Simulation summary

Compound	Space group	Case	Method	Remark	Result
ferroelectric Pca2_1 Hf₀.₅Zr₀.₅O₂(111) film sandwiched between N-terminated WN(0001) electrodes under short-circuit conditions	-	6 cation planes thick, ordered alloy, NiAs-type WN strained to fit the film, abrupt single-domain model, polarization counted from cubic fluorite, at the interface that the polarization points toward	r2SCAN+rVV10	not checked against measurements; an electrode reconstructed	areal density of contacts from the film's O to the electrode's N 4.4 per nm²; shortest length of contacts from the film's O to the electrode's N 1.37 Å; mean length of contacts from the film's O to the electrode's N 1.37 Å; areal density of contacts from the film's Hf to the electrode's N 6.6 per nm²; shortest length of contacts from the film's Hf to the electrode's N 2.23 Å; mean length of contacts from the film's Hf to the electrode's N 2.48 Å
reaction Ni(CO)4* → Ni(CO)3* + CO* on Al/Ni-terminated NiAl(110) precovered with 4.3 CO per nm²	-	0.94 nm² cell	rev-vdW-DF2	this method missed its lab check on clean surfaces' barriers	energy of the transition state less that on the clean surface, both relative to the gas 0.04 eV
antipolar orthorhombic (Pbca) HfO2 with Fe on 18.8% of the cation sites and compensating vacancies on 4.69% of the O sites	-	stress-free, one quasi-random Hf26Fe6O61 cell	HSE06 on r2SCAN+rVV10 geometries	not checked against measurements	energy relative to the polar Pca21 phase -4.3 meV per formula unit
the reaction Zn(C2H5)F* → Zn(C2H5)* + F* on W(110)	-	-	harmonic transition-state theory on r2SCAN+rVV10//rev-vdW-DF2	the same calculation in rev-vdW-DF2 missed its lab check on barriers; an adsorbate has partly split; no saddle, as the path falls straight to the products	log10 of the forward rate constant in s⁻¹ (200 °C) 12.2; log10 of the forward rate constant in s⁻¹ (300 °C) 12.2; log10 of the forward rate constant in s⁻¹ (400 °C) 12.2
Zr(cyclo[CCHCHCHCH])Cp adsorbed on Si-terminated ZrSi2(021) (axes c < a < b)	-	-	rev-vdW-DF2	-	net Bader charge on the adsorbate -0.03 e; work function change on adsorption (one adsorbate per 1.53 nm²) -1.06 eV; highest harmonic wavenumber of the adsorbate 3157 cm-1
gaseous SiMe3(NEt2)	-	name: (diethylamino)trimethylsilane	ωB97X-D3(BJ)	-	shortest Si-C distance (center to ligand) 1.871 Å; longest Si-C distance (center to ligand) 1.878 Å; Si-N distance 1.728 Å; smallest C-Si-C angle 108 degrees; largest C-Si-C angle 110 degrees; smallest C-Si-N angle 109 degrees
amorphous InGaZnO4 of low density (4.75 g/cm³)	-	O atom (bonded to 2 In and 1 Ga; 3.14 Å from the defect) at interstitial H (charge -1; as a hydroxyl; nearest metals Ga at 2.6 Å, In at 2.9 Å, In at 3.0 Å, Ga at 3.8 Å and Zn at 3.8 Å)	r2SCAN meta-GGA	not checked against measurements; a learned potential made the glass; metals trap two of the electrons, and in HSE06 such forms are almost never as stable as charge +1; without the cell's charged background, about 0.2 eV higher per unit of positive charge; with the core hole its sign may differ	initial-state O 1s binding-energy shift (relative to its element's mean in the defect-free film) -0.20 eV; initial-state O 1s binding-energy shift (relative to the same atom without the defect) -0.36 eV
amorphous In-Ga-Zn oxide (In:Ga:Zn = 4:1:1)	-	O atom (bonded to 1 In, 1 Ga and 1 Zn at 1.84 to 2.12 Å), defect-free, quenched sample 2	r2SCAN with semicore states	such values missed their lab check; a learned potential made the glass	quadrupole coupling C_Q of ¹⁷O 5.53 MHz
amorphous HfSiO4	-	reaction Hf-O + NH3 → Hf-NH2 + H-O of one molecule with one Hf-O bond, at one 1.97 Å bond picked for a low transition state and for a low product, with the attacked Hf bonded to 6 O, and the leaving O to 2 Hf at an angle of 107° to the bond, in the product	r2SCAN+rVV10	a learned potential made the glass; other bonds change too; the attacked bond doesn't fully break	Bader charge of the attacked Hf 2.67 e; Bader charge of the leaving O -1.32 e; Bader charge of the molecule's N -1.43 e; Bader charge of the transferred H 0.66 e
gas-phase dissociation ZnCl(NMe2)⁻ → Zn(NMe2)⁻ + Cl	-	-	ωB97M-V//ωB97X-D3(BJ)	not checked against measurements	dissociation energy at 0 K 3.77 eV
gaseous Si(NH3)	-	name: amminesilicon	B2GP-PLYP-D3(BJ)//ωB97X-D3(BJ)	not checked against measurements	vertical ionization energy 6.42 eV; adiabatic ionization energy 6.35 eV; adiabatic electron affinity (the anion is in loosely held pieces) 0.54 eV; anion vertical detachment energy (the anion is in loosely held pieces) 1.46 eV
splitting of CHNH* into CH* and NH* on the TaSi₂(101̄2) surface with silicon as the outermost layer	-	-	harmonic transition-state theory on RPBE//rev-vdW-DF2	-	log10 of the forward rate constant in s⁻¹ (200 °C) 7.9; log10 of the forward rate constant in s⁻¹ (300 °C) 8.8; log10 of the forward rate constant in s⁻¹ (400 °C) 9.5
gas-phase dissociative ionization e⁻ + Zr(iPr)Cl3 → ZrCl3 + iPr⁺ + 2 e⁻	-	-	B2GP-PLYP-D3(BJ)//ωB97X-D3(BJ)	not checked against measurements	thermochemical threshold energy at 0 K 10.08 eV
2H-MoS₂	-	H in an interstitial position neighboring a P atom occupying a S lattice site, 2H polytype, at the measured lattice, charge 0, atom: S with 3 Mo at 2.40 Å, 4.4 Å from the defect	HSE06 ΔSCF on r2SCAN geometries	such values missed their lab check, which had only other elements	core-level S 2p binding-energy shift (relative to the perfect crystal) -0.08 eV
Mg-doped Cu(110) (one substitutional dopant, site 2.5 Å below the surface)	-	-	rev-vdW-DF2	-	height of Mg above the clean surface's top atoms -2.42 Å; displacement of Mg from the lattice site 0.05 Å; distance from Mg to the nearest Cu 2.53 Å; Bader charge of Mg 1.50 e; largest displacement of a host atom 0.11 Å
formation of MoN(CO)* and CO* from MoN(CO)₂* on the Mo/N-terminated (001) facet of β-phase Mo₂N	-	-	optB88-vdW//rev-vdW-DF2	the same calculation in rev-vdW-DF2 missed its lab check; the barrier may be far too high, as the path may not begin at the reactant's lowest pose; the saddle is mainly another motion than the bond's breaking	activation barrier from the adsorbed reactant 0.67 eV
step in which adsorbed CH₃C(O)NC and adsorbed O react to give adsorbed CH₂C(O)NC and adsorbed OH on Ni(111)	-	-	harmonic transition-state theory on RPBE//rev-vdW-DF2	-	log10 of the forward rate constant in s⁻¹ (200 °C, per site at unit coverages) -2.5; log10 of the forward rate constant in s⁻¹ (300 °C, per site at unit coverages) 0.1; log10 of the forward rate constant in s⁻¹ (400 °C, per site at unit coverages) 1.9; log10 of the backward rate constant in s⁻¹ (300 °C, per site at unit coverages) 13.0
V_O near the a-HfO₂/a-Al₂O₃ interface	-	0.3 Å into the amorphous Al2O3 from interface 2, at a site bonded to 1 Al + 2 Hf	TASK	one site in one model; the glass itself may hold the carrier; the defect moves or rebonds away from this site; not converged with the cell's size; a lower structure may be missing; the same calculation in HSE06 missed its lab check	transition level above valence band of amorphous HfO2 (+2/0) 4.47 eV
diamond cubic Si	Fd-3m	Au on Si's site next to interstitial F, net spin 2 μB at charge 0 and 1 μB at charge -1	r2SCAN meta-GGA	it has rearranged away from the named sites; the spin is unsure; a lower electronic state was found; such values missed their lab check	relaxation energy (charge 0, from the geometry of charge -1) 0.20 eV; relaxation energy (charge -1, from the geometry of charge 0) 0.13 eV
Ag on W's site in free-standing monolayer 2H-WSe2	-	-	HSE06 hybrid DFT	such values missed their lab check	transition level above valence band (+1/0) 0.27 eV; transition level below conduction band (+1/0) 1.81 eV; transition level relative to the vacuum level (+1/0) -5.21 eV; transition level above valence band (0/-1) 1.21 eV; transition level below conduction band (0/-1) 0.86 eV; transition level relative to the vacuum level (0/-1) -4.26 eV
the aqueous cleavage of the Ge-O bond of Ge(OGeH3)(OH)2-OGeH3 (a cluster model of GeO2) by water	-	3 further explicit waters, in pure water, associative path	LC-ωPBE-D3(BJ)/SMD//B3LYP-D4	this method missed its lab check	Gibbs energy barrier at 25 °C (largest rise from the reactants or any minimum reached first) 67.4 kJ/mol; log10 of the Eyring rate per bond in s⁻¹ (25 °C, in pure water) 1.0
AlH(CH₃)F on Al-terminated RuAl(100)	-	-	RPBE//rev-vdW-DF2	the same calculation in rev-vdW-DF2 missed its lab check on binding energies	harmonic free energy of adsorption at 10 Pa (200 °C) -0.35 eV; harmonic free energy of adsorption at 10 Pa (300 °C) -0.07 eV; harmonic free energy of adsorption at 10 Pa (400 °C) 0.21 eV
MoOI₄* dissociation to MoOI₃* + I* over the hexagonal MoSi₂(101̄1) surface with Si termination	-	-	optB88-vdW//rev-vdW-DF2	this method puts whole depositions too far uphill; the surface itself rearranges	reaction energy (each species adsorbed separately) -1.18 eV
an N vacancy near the interface of SiO2 on Si3N4	-	3.1 Å into the amorphous Si3N4 from interface 1, at a site bonded to 3 Si	HISS	one site in one model; a metastable level in HSE06; the glass itself may hold the carrier; the same calculation in HSE06 missed its lab check	transition level above valence band of amorphous Si3N4 (+3/+2) 0.97 eV; transition level above valence band of amorphous Si3N4 (+2/+1) 0.75 eV
CH₃CHCH₂* → CH₃CHCH* + H* on Ru(101̄5)	-	-	r2SCAN+rVV10//rev-vdW-DF2	the same calculation in rev-vdW-DF2 missed its lab check	activation barrier from the adsorbed reactant 0.57 eV; energy of the transition state relative to the gas-phase reactant -1.52 eV
Cu₂O(100) with a bridging OH density of 5.6 nm⁻², as a model of the native oxide on Cu	-	reaction C6H11O* + H* → C6H12O at a full inhibitor layer of 3-hexyne (bound by hexyne + H* → C6H11*; 2.8 per nm²), 1.43 nm² cell	transition-state theory on HSE06-D3(BJ)//r2SCAN+rVV10	r2SCAN+rVV10 missed its lab check on layers' densities and losses	log10 of the net rate per site in s⁻¹, ignoring competing reactions (150 °C) -17.0; log10 of the net rate per site in s⁻¹, ignoring competing reactions (250 °C) -10.0; log10 of the net rate per site in s⁻¹, ignoring competing reactions (350 °C) -5.4; log10 of the net rate per site in s⁻¹, ignoring competing reactions (450 °C) -2.0
Ge-vacancy defect in suspended monolayer GeS with the puckered, black-phosphorus-like structure	-	-	HSE06 hybrid DFT	not checked against measurements	formation energy when neutral (from diamond-structure Ge) 0.99 eV; formation energy when neutral (Ge-rich) 0.99 eV; formation energy when neutral (S-rich) 0.54 eV
surface reaction H₂O(ads) + Cl(ads) → HCl(ads) + OH(ads) on Si-terminated PtSi(011) (lattice parameters b < a < c)	-	-	harmonic transition-state theory on r2SCAN+rVV10//rev-vdW-DF2	the same calculation in rev-vdW-DF2 missed its lab check on barriers; a lower minimum lies just before the saddle	log10 of the forward rate constant in s⁻¹ (200 °C, per site at unit coverages) 9.2; log10 of the forward rate constant in s⁻¹ (300 °C, per site at unit coverages) 9.7; log10 of the forward rate constant in s⁻¹ (400 °C, per site at unit coverages) 10.1
bare C54-TiSi2(001)	-	tricarbonyl(trimethylenemethane)ruthenium adsorbed on a full inhibitor layer of pyridine (bound by pyridine → C5H4N* + H*; 3.8 per nm²), less one molecule per cell,, 1.57 nm² cell, gas at 10 Pa	transition-state theory on optB88-vdW//r2SCAN+rVV10	not checked against measurements; the slab has a lower form; with estimated vibrations	log10 of the equilibrium fractional coverage by the intact molecule, ignoring reactions (250 °C) -6.5
gas-phase dissociative electron attachment e⁻ + GaMe2F → GaMeF + CH3⁻	-	-	r2SCAN-D4//ωB97X-D3(BJ)	not checked against measurements	thermochemical threshold energy at 0 K 3.08 eV
GaAs	-	H in an interstitial position neighboring a N atom occupying an As lattice site, in its lowest form at each charge	HSE06 hybrid DFT	-	transition level above valence band (+1/0) 1.01 eV; pressure coefficient of the transition level's height above the valence band (+1/0) -14 meV/GPa; pressure coefficient of the transition level's depth below the conduction band (+1/0) 132 meV/GPa
single N atom inserted into amorphous Ta₂N	-	in one cell, at the most stable site, with nearby atoms Ta 2.10, Ta 2.11, Ta 2.15, Ta 2.17, Ta 2.20, Ta 2.22 Å away, without zero-point energy	PBEsol on rescaled r2SCAN geometries	not checked against measurements; a learned potential made the glass	solution energy at the most stable site (per atom, from N2 gas) -2.74 eV